First-principles data

* CdHg3S4 [No. 160], at 0.5 GPa: PET-MAD-S 1.6 (machine-learned potential) atomic volume 25.7 Å³ per atom
* BaTa2As2O11 [R-3m], +2.4% biaxial strain in the (11-20) plane: GGA-PBEsol atomic volume 16.0 Å³ per atom
* Ge3Si7 [No. 160], +0.75% biaxial strain in the (0001) plane: GGA-PBEsol atomic volume 21.0 Å³ per atom
* CaCu [No. 63]: LDA atomic volume 21.4 Å³ per atom
* Tl2LiIrCl6 [No. 87]: r²SCAN atomic volume 23.8 Å³ per atom
* Ti6N [No. 162], +1.5% biaxial strain in the (0001) plane: r²SCAN atomic volume 15.7 Å³ per atom
* MgHgTe2 [No. 156]: HSE06 atomic volume 34.6 Å³ per atom
* NbAu5 [No. 65]: MACE-MPA-0 (machine-learned potential) (remark: doubtful: it relaxed to a cell whose proportions differ from the given one's by over 8%) atomic volume 18.1 Å³ per atom
* PtAuCuIn [No. 22]: GAM atomic volume 17.0 Å³ per atom
* CdMg4STe4 [No. 44]: MACE-MPA-0 (machine-learned potential) atomic volume 32.5 Å³ per atom
* In3Al2P5 [I-4m2], -1% biaxial strain in the (001) plane: r²SCAN atomic volume 23.3 Å³ per atom
* Rb2Zn2OS2 [No. 12]: LDA atomic volume 20.6 Å³ per atom
* Al2NP [No. 156], at 4.5 GPa: GGA-PBEsol atomic volume 14.4 Å³ per atom
* VNb4 [No. 166]: PET-OMAD-S (machine-learned potential) atomic volume 16.7 Å³ per atom
* CsKCd2As2 [No. 12]: r²SCAN+D3(BJ)-ATM atomic volume 31.8 Å³ per atom
* Y2C3N6 [C2/m]: PET-OMat-S (machine-learned potential) atomic volume 13.0 Å³ per atom